First-principles data

We ran PET-OMat-S (machine-learned potential) on HfIr5Cd4 (P4/mmm) and found that its lowest ω_opt(Γ) (< 0 if imaginary) is 48.37 cm-1.
When ordered Hf0.5Zr0.5PtPd2 (No. 123) (biaxially strained by -1.6% in the (110) plane) is calculated with MACE-MPA-0 (machine-learned potential), the volume per atom is 16.1 Å³/atom.